Calculated properties

initially bare Cu(110), then modified (added S: 16.7 per nm²), recoil ejection of S from the surface, kick along the outward normal to the S atom, which has 4 S-Cu bonds to the surface and is outermost, 0.72 nm² cell at 0 K, one trajectory after a recoil of 5.734 eV / r²SCAN molecular dynamics / rise of the S (at 129.6 fs): 3.53 Å